First-principles data

Crystal & Space group & Functional & Result \\
\hline
CuC$_{10}$N$_{3}$H$_{9}$Cl$_{2}$ & C2 & r2SCAN+rVV10 & electric field gradient V$_{zz}$ at Cu -12.6 ×10²¹ V/m²; asymmetry parameter of the electric field gradient at Cu 0.16; Cu quadrupolar coupling constant C$_{Q}$ (absolute value) 67.1 MHz; highest nuclear quadrupole resonance frequency of copper 33.7 MHz; electric field gradient V$_{zz}$ at Cl 12.1 ×10²¹ V/m²; asymmetry parameter of the electric field gradient at Cl 0.16 \\
PbSnTe2 & R3m & r2SCAN+rVV10 & electric field gradient V$_{zz}$ at Pb -3.87 ×10²¹ V/m²; asymmetry parameter of the electric field gradient at Pb 0.00; electric field gradient V$_{zz}$ at Sn -1.85 ×10²¹ V/m²; asymmetry parameter of the electric field gradient at Sn 0.00 \\
WRh$_{4}$Zn$_{3}$ & P4/mmm & r²SCAN & electric field gradient V$_{zz}$ at W 2.32 ×10²¹ V/m²; asymmetry parameter of the electric field gradient at W 0.00; electric field gradient V$_{zz}$ at Rh -4.35 ×10²¹ V/m²; asymmetry parameter of the electric field gradient at Rh 0.97 \\
BaAu$_{3}$Si$_{2}$ & C2/m & r²SCAN & electric field gradient V$_{zz}$ at Ba 2.54 ×10²¹ V/m²; asymmetry parameter of the electric field gradient at Ba 0.13; Ba quadrupolar coupling constant C$_{Q}$ (absolute value) 14.5 MHz; highest nuclear quadrupole resonance frequency of barium 7.27 MHz; electric field gradient V$_{zz}$ at Si 3.52 ×10²¹ V/m²; asymmetry parameter of the electric field gradient at Si 0.41 \\
Co$_{2}$VGe & P6$_{3}$/mmc & r²SCAN & electric field gradient V$_{zz}$ at Co -2.53 ×10²¹ V/m²; asymmetry parameter of the electric field gradient at Co 0.09; Co quadrupolar coupling constant C$_{Q}$ (absolute value) 25.7 MHz; highest nuclear quadrupole resonance frequency of cobalt 5.50 MHz; electric field gradient V$_{zz}$ at V -3.65 ×10²¹ V/m²; asymmetry parameter of the electric field gradient at V 0.23 \\
Cs7TaP4 & Pmn21 & r2SCAN+rVV10 & electric field gradient V$_{zz}$ at Ta -4.83 ×10²¹ V/m²; asymmetry parameter of the electric field gradient at Ta 0.78; Ta quadrupolar coupling constant C$_{Q}$ (absolute value) 370 MHz; highest nuclear quadrupole resonance frequency of tantalum 74.2 MHz \\
Tl$_{2}$Pb$_{2}$NpO$_{6}$ & C2/m & r2SCAN+U & electric field gradient V$_{zz}$ at Tl 8.48 ×10²¹ V/m²; asymmetry parameter of the electric field gradient at Tl 0.72; electric field gradient V$_{zz}$ at Pb 24.6 ×10²¹ V/m²; asymmetry parameter of the electric field gradient at Pb 0.86 \\
BaAcMnN4 & P21/m & r²SCAN & electric field gradient V$_{zz}$ at Ba 9.18 ×10²¹ V/m²; asymmetry parameter of the electric field gradient at Ba 0.50; Ba quadrupolar coupling constant C$_{Q}$ (absolute value) 52.4 MHz; highest nuclear quadrupole resonance frequency of barium 27.3 MHz; electric field gradient V$_{zz}$ at Mn -1.78 ×10²¹ V/m²; asymmetry parameter of the electric field gradient at Mn 0.18 \\